DFT results

HSE06 gives Sb substituting for Sn in SrLaFeSnO6 (Pc) (1 in 4) (remark: not the ground state) a substitution energy E_sub of 0.90 eV. r2SCAN predicts that a Ti-on-La substitution (TiLa) in LiLa2FeO6 (lithium lanthanum iron oxide) (R-3, #148) (1/8 substitution) (remark: not the ground state) has a substitution energy E_sub of 2.45 eV.